Relaxed structures from a DFT study of B on Si's site at the C core of the 90° Shockley partial in SiC (F-43m)

They can include metastable forms and reference structures, such as a clean host or a free molecule. Learned potentials proposed many of the starting structures, and made any amorphous part.

The defect in the dipole's cell (BC288Si287, charge -1), relaxed in r2SCAN:
576
Lattice="15.0888 -15.1411 0.0158 16.9147 15.1411 -0.0209 0 0 12.3218" pbc="T T T"
Si 17.459 -12.283 0.011
C 12.055 -10.414 0.01
Si 13.839 -9.777 0.009
C 8.443 -7.881 0.016
C 15.654 -5.362 0.003
C 20.929 -5.381 0.005
Si 6.6 -4.694 0.011
C 22.752 -2.905 0.023
C 27.842 -2.916 0.005
C 6.524 -2.803 0.006
C 12.196 -2.822 0.001
C 17.542 -2.845 0
Si 2.872 -2.195 0.011
Si 14.037 -2.197 0.002
C 2.615 -0.308 0.032
C 14.294 -0.313 0.004
Si 0.809 0.322 0.003
Si 6.05 0.364 0.016
C 16.277 2.212 -0.002
C 27.268 2.158 0.004
Si 18.08 2.84 -0.006
Si 29.043 2.829 -0.007
Si 12.822 2.902 0
C 18.153 4.733 0.001
C 23.549 4.679 0.027
C 12.865 4.766 0.005
Si 25.351 5.329 0.004
Si 14.626 5.379 0.003
Si 19.95 5.352 0.004
C 14.633 7.256 0.005
C 19.966 7.252 0.002
Si 11.093 7.858 0.015
Si 16.397 7.888 0
Si 21.755 7.886 0.006
C 11.064 9.718 0.036
C 16.36 9.775 -0.004
C 21.73 9.789 -0.004
Si 12.81 10.355 -0.001
Si 18.124 10.408 -0.008
C 18.029 12.298 -0.015
Si 14.465 12.906 -0.019
Si 10.913 0.504 0.138
Si 23.544 2.748 0.062
Si 24.518 -2.333 0.164
C 25.055 -0.504 0.604
Si 8.812 0.509 1.166
C 26.589 -0.494 1.315
C 9.41 -2.731 1.449
C 13.052 -12.935 1.546
Si 14.814 -12.295 1.55
C 14.739 -10.406 1.548
C 20.031 -10.367 1.53
Si 16.508 -9.77 1.547
C 11.132 -7.885 1.546
C 16.493 -7.884 1.545
C 21.775 -7.881 1.537
Si 12.933 -7.252 1.547
Si 23.544 -7.287 1.544
Si 18.267 -7.249 1.542
C 12.97 -5.351 1.547
C 18.296 -5.369 1.543
C 23.537 -5.443 1.547
C 7.55 -5.297 1.547
Si 20.076 -4.756 1.54
Si 9.369 -4.66 1.508
Si 14.78 -4.729 1.544
C 20.151 -2.871 1.54
C 14.882 -2.836 1.548
Si 21.928 -2.282 1.549
Si 16.702 -2.206 1.538
Si 11.34 -2.149 1.527
C 22.172 -0.387 1.488
C 16.937 -0.318 1.526
Si 18.764 0.307 1.497
Si 30.171 0.311 1.51
C 3.26 2.229 1.533
C 13.646 2.221 1.541
C 18.961 2.197 1.528
C 8.447 2.321 1.465
Si 20.797 2.797 1.531
Si 4.983 2.906 1.516
Si 15.424 2.851 1.541
Si 10.197 2.955 1.523
C 15.494 4.738 1.543
C 20.847 4.706 1.542
C 26.244 4.667 1.538
C 10.215 4.802 1.535
Si 6.697 5.407 1.506
Si 11.984 5.386 1.543
Si 17.273 5.367 1.541
C 17.289 7.259 1.541
C 22.668 7.251 1.548
Si 13.74 7.875 1.546
Si 19.069 7.889 1.54
C 13.705 9.751 1.546
C 19.039 9.786 1.536
Si 15.454 10.395 1.535
Si 20.819 10.43 1.535
C 15.368 12.281 1.523
Si 17.106 12.93 1.523
C 16.886 14.821 1.518
Si 11.132 -9.804 1.551
Si 7.545 -7.231 1.558
Si 25.283 -4.84 1.619
C 3.823 -2.813 1.555
Si 26.96 -2.332 1.553
Si 5.609 -2.143 1.568
C 5.336 -0.257 1.613
C 11.756 -0.296 1.59
Si 3.48 0.344 1.563
Si 13.501 0.33 1.559
Si 26.268 2.725 1.551
Si 22.655 5.325 1.566
C 11.983 7.247 1.554
C 25.261 -2.996 1.714
C 24.385 2.105 1.655
Si 23.919 0.225 1.867
C 9.091 -0.275 2.893
Si 8.602 -2.101 3.021
C 29.278 -0.336 3.01
Si 21.343 0.261 3.019
Si 27.399 0.262 2.962
Si 7.577 2.952 3.015
C 7.578 4.803 3.042
C 15.715 -12.926 3.088
Si 17.465 -12.285 3.092
C 12.051 -10.422 3.088
C 17.396 -10.402 3.087
Si 13.836 -9.781 3.087
Si 19.151 -9.758 3.081
C 8.443 -7.883 3.096
C 13.825 -7.886 3.086
C 19.133 -7.888 3.083
Si 15.612 -7.255 3.085
Si 20.898 -7.272 3.08
Si 10.239 -7.23 3.084
C 15.65 -5.366 3.084
C 20.904 -5.417 3.085
C 10.259 -5.301 3.071
Si 22.671 -4.848 3.092
Si 12.086 -4.703 3.087
Si 17.439 -4.736 3.083
Si 6.652 -4.637 3.093
C 22.676 -3.022 3.091
C 27.846 -2.902 3.101
C 12.167 -2.804 3.096
C 17.538 -2.848 3.081
C 6.645 -2.669 3.091
Si 2.865 -2.198 3.088
Si 14.029 -2.191 3.091
Si 19.332 -2.228 3.078
C 2.623 -0.307 3.087
C 14.297 -0.307 3.112
C 19.548 -0.337 3.056
Si 0.821 0.323 3.07
Si 16.107 0.322 3.086
Si 10.863 0.352 3.091
C 11.012 2.243 3.06
C 16.285 2.212 3.078
C 21.66 2.153 3.096
C 27.244 2.163 3.064
C 5.822 2.352 3.068
Si 18.088 2.838 3.073
Si 29.032 2.819 3.06
Si 12.787 2.858 3.076
C 12.843 4.738 3.083
C 18.159 4.734 3.078
C 23.547 4.68 3.128
Si 25.353 5.327 3.086
Si 9.339 5.407 3.074
Si 14.614 5.365 3.082
Si 19.957 5.354 3.082
C 14.624 7.246 3.085
C 9.333 7.257 3.083
C 19.977 7.262 3.08
Si 11.101 7.851 3.102
Si 16.391 7.882 3.08
Si 21.771 7.903 3.084
C 11.084 9.702 3.129
C 16.354 9.77 3.076
C 21.762 9.828 3.075
Si 12.818 10.358 3.094
Si 18.119 10.405 3.073
C 18.024 12.295 3.064
Si 14.461 12.916 3.055
Si 6.013 0.503 3.215
Si 23.534 2.752 3.184
Si 24.356 -2.353 3.266
C 23.845 -0.516 3.73
Si 8.106 0.514 4.251
C 22.306 -0.507 4.405
C 26.734 -0.381 4.547
C 8.437 2.323 4.55
C 13.038 -12.938 4.622
Si 14.809 -12.3 4.627
C 14.735 -10.409 4.628
C 20.029 -10.363 4.63
Si 11.15 -9.781 4.629
Si 16.506 -9.773 4.627
C 11.142 -7.872 4.623
C 16.491 -7.887 4.626
C 21.777 -7.879 4.622
Si 18.264 -7.253 4.624
Si 23.545 -7.276 4.644
Si 7.544 -7.232 4.636
Si 12.939 -7.247 4.625
C 12.976 -5.351 4.623
C 18.291 -5.376 4.625
C 7.55 -5.301 4.632
Si 20.069 -4.769 4.629
Si 9.366 -4.662 4.623
Si 14.783 -4.729 4.626
C 20.138 -2.894 4.622
C 3.806 -2.832 4.623
C 14.889 -2.84 4.625
C 9.403 -2.733 4.619
Si 21.911 -2.338 4.618
Si 26.955 -2.275 4.633
Si 16.705 -2.206 4.623
Si 5.574 -2.144 4.628
C 16.94 -0.319 4.621
Si 3.418 0.336 4.646
Si 13.437 0.342 4.647
Si 18.746 0.311 4.604
Si 30.151 0.309 4.57
C 3.254 2.229 4.622
C 13.635 2.223 4.62
C 18.949 2.203 4.617
Si 15.422 2.847 4.617
Si 20.778 2.812 4.623
Si 26.339 2.805 4.637
Si 4.979 2.912 4.62
Si 10.191 2.909 4.599
C 15.491 4.735 4.621
C 20.84 4.716 4.628
C 26.28 4.711 4.621
C 10.21 4.774 4.612
Si 22.648 5.337 4.649
Si 6.699 5.405 4.595
Si 11.979 5.376 4.627
Si 17.273 5.364 4.619
C 11.981 7.239 4.641
C 17.287 7.255 4.619
C 22.665 7.258 4.63
Si 13.74 7.869 4.628
Si 19.068 7.885 4.619
C 13.707 9.743 4.63
C 19.035 9.779 4.613
Si 15.454 10.396 4.617
Si 20.813 10.421 4.613
C 15.367 12.286 4.602
Si 17.107 12.931 4.602
C 16.888 14.824 4.584
C 23.539 -5.426 4.658
Si 25.292 -4.828 4.69
C 25.276 -2.975 4.74
Si 11.297 -2.151 4.651
C 5.162 -0.283 4.682
C 11.575 -0.267 4.694
C 24.558 2.14 4.74
Si 24.987 0.253 4.955
C 7.825 -0.283 5.961
Si 8.319 -2.136 6.093
C 19.636 -0.341 6.104
C 29.361 -0.339 6.126
Si 21.518 0.242 6.055
Si 27.565 0.261 6.081
C 21.692 2.149 6.14
C 5.874 2.258 6.145
Si 7.587 2.94 6.103
C 7.577 4.793 6.129
C 18.029 12.298 6.146
Si 14.465 12.906 6.144
C 15.709 -12.926 6.17
Si 17.459 -12.283 6.172
C 12.056 -10.414 6.171
C 17.396 -10.397 6.168
Si 13.839 -9.777 6.171
Si 19.15 -9.739 6.164
C 8.444 -7.881 6.177
C 13.827 -7.881 6.168
C 19.139 -7.869 6.164
Si 15.615 -7.252 6.169
Si 10.243 -7.24 6.164
Si 20.911 -7.249 6.167
C 15.654 -5.362 6.169
C 20.929 -5.381 6.168
C 10.273 -5.327 6.151
Si 22.705 -4.793 6.231
Si 6.6 -4.694 6.172
Si 12.094 -4.714 6.162
Si 17.45 -4.735 6.172
C 22.753 -2.904 6.188
C 27.842 -2.916 6.169
C 6.524 -2.803 6.167
C 12.196 -2.822 6.161
C 17.544 -2.845 6.163
Si 2.872 -2.195 6.172
Si 14.037 -2.197 6.164
Si 19.348 -2.227 6.16
C 2.615 -0.308 6.193
C 14.294 -0.313 6.164
Si 0.809 0.322 6.165
Si 16.095 0.322 6.152
Si 6.05 0.364 6.178
C 16.277 2.212 6.159
C 27.269 2.158 6.166
C 11.069 2.349 6.154
Si 23.545 2.749 6.227
Si 18.08 2.841 6.155
Si 29.044 2.83 6.154
Si 12.822 2.901 6.161
C 18.153 4.733 6.161
C 23.549 4.68 6.189
C 12.865 4.766 6.166
Si 25.352 5.33 6.165
Si 9.338 5.403 6.154
Si 14.626 5.379 6.163
Si 19.95 5.352 6.166
C 9.33 7.258 6.171
C 14.634 7.256 6.167
C 19.966 7.252 6.163
Si 11.093 7.859 6.186
Si 16.397 7.888 6.16
Si 21.755 7.886 6.167
C 11.063 9.718 6.22
C 16.36 9.775 6.156
C 21.73 9.789 6.157
Si 12.81 10.355 6.172
Si 18.124 10.408 6.153
Si 24.519 -2.331 6.335
Si 10.913 0.504 6.299
C 25.057 -0.502 6.765
Si 8.813 0.509 7.327
C 26.591 -0.494 7.476
C 9.41 -2.731 7.609
C 8.447 2.321 7.627
C 13.053 -12.934 7.707
Si 14.815 -12.294 7.711
C 14.741 -10.404 7.709
C 20.032 -10.364 7.691
Si 11.132 -9.804 7.712
Si 16.511 -9.767 7.709
C 11.132 -7.885 7.708
C 16.498 -7.882 7.707
C 21.776 -7.88 7.7
Si 12.933 -7.252 7.709
Si 7.545 -7.231 7.72
Si 18.274 -7.244 7.709
Si 23.531 -7.245 7.735
C 12.97 -5.351 7.708
C 18.314 -5.367 7.712
C 7.55 -5.297 7.708
Si 20.114 -4.759 7.737
Si 9.369 -4.66 7.669
Si 14.78 -4.729 7.708
C 20.154 -2.872 7.703
C 3.824 -2.813 7.716
C 14.881 -2.836 7.709
Si 21.943 -2.32 7.748
Si 26.956 -2.333 7.718
Si 16.703 -2.205 7.701
Si 5.609 -2.143 7.729
Si 11.34 -2.149 7.687
C 22.175 -0.403 7.656
C 11.756 -0.297 7.75
C 16.936 -0.318 7.687
Si 3.48 0.345 7.724
Si 13.501 0.33 7.72
Si 18.764 0.307 7.66
Si 30.172 0.312 7.672
C 3.261 2.23 7.694
C 13.646 2.221 7.702
C 18.96 2.198 7.689
Si 26.267 2.723 7.713
Si 20.797 2.797 7.695
Si 4.983 2.909 7.678
Si 15.424 2.85 7.701
Si 10.198 2.953 7.685
C 15.494 4.737 7.703
C 20.847 4.706 7.704
C 26.244 4.666 7.699
C 10.217 4.799 7.7
Si 22.654 5.325 7.728
Si 6.698 5.414 7.671
Si 11.985 5.386 7.706
Si 17.273 5.367 7.701
C 11.986 7.245 7.718
C 17.289 7.259 7.701
C 22.667 7.251 7.71
Si 13.741 7.875 7.708
Si 19.069 7.89 7.701
C 13.709 9.75 7.71
C 19.039 9.787 7.696
Si 15.456 10.395 7.697
Si 20.819 10.431 7.696
C 15.369 12.281 7.684
Si 17.106 12.93 7.684
C 16.887 14.822 7.679
C 23.481 -5.403 7.819
Si 25.24 -4.841 7.809
C 5.336 -0.256 7.774
C 24.385 2.101 7.817
C 25.262 -2.996 7.877
Si 23.918 0.214 8.035
C 9.091 -0.275 9.054
Si 27.398 0.261 9.122
C 15.717 -12.924 9.25
C 12.052 -10.421 9.249
C 17.401 -10.396 9.248
Si 13.837 -9.781 9.248
Si 19.16 -9.745 9.242
C 13.827 -7.885 9.247
C 19.15 -7.872 9.244
Si 15.615 -7.254 9.246
Si 10.238 -7.231 9.245
Si 20.925 -7.225 9.242
C 15.653 -5.364 9.245
C 21.024 -5.375 9.246
C 10.258 -5.301 9.232
B 22.662 -4.831 9.248
Si 12.084 -4.703 9.248
Si 17.447 -4.736 9.244
C 17.538 -2.847 9.241
Si 2.865 -2.197 9.249
Si 19.335 -2.23 9.239
Si 8.602 -2.102 9.182
C 2.623 -0.307 9.248
C 19.545 -0.337 9.217
C 29.278 -0.336 9.171
Si 0.822 0.325 9.231
Si 16.106 0.323 9.247
Si 21.343 0.252 9.178
C 11.013 2.24 9.221
C 16.285 2.212 9.239
C 27.244 2.163 9.225
C 5.822 2.353 9.229
Si 18.087 2.839 9.234
Si 29.032 2.819 9.221
Si 12.788 2.857 9.237
Si 7.578 2.954 9.176
C 12.845 4.736 9.244
C 18.158 4.734 9.239
C 7.579 4.804 9.203
Si 25.352 5.325 9.247
Si 9.339 5.412 9.234
Si 14.616 5.364 9.243
Si 19.956 5.355 9.243
C 14.627 7.245 9.246
C 9.335 7.256 9.244
C 19.976 7.263 9.241
Si 16.392 7.882 9.241
Si 21.771 7.904 9.245
C 16.357 9.77 9.237
C 21.762 9.829 9.236
Si 18.121 10.406 9.234
C 18.024 12.295 9.225
Si 14.46 12.915 9.216
Si 17.468 -12.28 9.253
C 8.443 -7.884 9.257
Si 6.652 -4.637 9.254
C 22.679 -3.147 9.258
C 27.847 -2.903 9.262
C 12.166 -2.804 9.257
C 6.645 -2.669 9.252
Si 14.028 -2.19 9.252
C 14.296 -0.306 9.272
Si 10.864 0.35 9.252
C 21.659 2.149 9.257
Si 23.532 2.749 9.344
C 23.546 4.678 9.289
Si 11.098 7.853 9.263
C 11.086 9.701 9.29
Si 12.814 10.357 9.255
Si 24.326 -2.398 9.425
Si 6.013 0.504 9.376
C 23.839 -0.541 9.888
Si 8.106 0.514 10.411
C 22.3 -0.53 10.557
C 23.489 -5.39 10.711
Si 21.921 -2.375 10.746
C 26.733 -0.382 10.707
Si 30.151 0.309 10.731
C 8.437 2.322 10.71
C 16.889 14.825 10.744
C 13.039 -12.938 10.783
Si 14.809 -12.299 10.788
C 14.737 -10.408 10.789
C 20.031 -10.361 10.791
Si 11.15 -9.782 10.79
Si 16.508 -9.77 10.787
C 11.141 -7.873 10.784
C 16.495 -7.885 10.786
C 21.778 -7.878 10.781
Si 7.544 -7.233 10.797
Si 12.939 -7.247 10.785
Si 18.271 -7.248 10.78
Si 23.532 -7.235 10.776
C 12.975 -5.351 10.783
C 18.309 -5.374 10.778
C 7.55 -5.301 10.793
Si 20.107 -4.772 10.755
Si 25.253 -4.832 10.824
Si 9.366 -4.662 10.784
Si 14.783 -4.729 10.784
C 20.137 -2.896 10.782
C 3.806 -2.832 10.784
C 14.888 -2.84 10.785
C 9.403 -2.734 10.78
Si 26.951 -2.278 10.789
Si 11.297 -2.152 10.812
Si 16.704 -2.206 10.782
Si 5.574 -2.144 10.789
C 5.162 -0.282 10.843
C 16.939 -0.319 10.782
Si 3.418 0.337 10.807
Si 13.437 0.341 10.809
Si 18.745 0.31 10.763
C 3.254 2.23 10.783
C 13.635 2.223 10.782
C 18.948 2.203 10.778
Si 15.422 2.847 10.778
Si 20.777 2.812 10.781
Si 26.337 2.8 10.797
Si 4.979 2.915 10.78
Si 10.192 2.908 10.759
C 15.492 4.735 10.782
C 20.84 4.717 10.788
C 26.279 4.709 10.782
C 10.213 4.771 10.769
Si 22.647 5.337 10.809
Si 6.7 5.412 10.753
Si 11.98 5.375 10.786
Si 17.273 5.364 10.78
C 11.984 7.237 10.798
C 17.288 7.255 10.781
C 22.664 7.258 10.791
Si 13.741 7.869 10.787
Si 19.068 7.885 10.781
C 13.712 9.742 10.787
C 19.035 9.779 10.774
Si 15.455 10.396 10.776
Si 20.813 10.421 10.774
C 15.368 12.286 10.762
Si 17.107 12.931 10.762
C 25.278 -2.978 10.899
C 11.575 -0.267 10.855
C 24.556 2.132 10.898
Si 24.982 0.24 11.107
C 7.825 -0.283 12.122
Si 21.516 0.24 12.201
Si 27.563 0.261 12.24
C 15.709 -12.926 12.331
C 17.396 -10.397 12.329
Si 19.15 -9.739 12.323
C 13.826 -7.882 12.328
C 19.139 -7.869 12.325
Si 15.615 -7.252 12.326
Si 10.243 -7.24 12.325
Si 20.911 -7.249 12.318
C 10.273 -5.327 12.312
Si 22.706 -4.793 12.297
Si 12.094 -4.714 12.323
Si 17.45 -4.735 12.318
Si 19.346 -2.227 12.31
Si 8.319 -2.136 12.254
C 19.634 -0.341 12.263
C 29.359 -0.339 12.286
Si 16.095 0.322 12.313
C 21.691 2.148 12.296
C 5.874 2.258 12.305
C 11.069 2.349 12.314
Si 7.587 2.94 12.262
C 7.577 4.793 12.288
Si 9.338 5.403 12.302
C 9.33 7.256 12.307
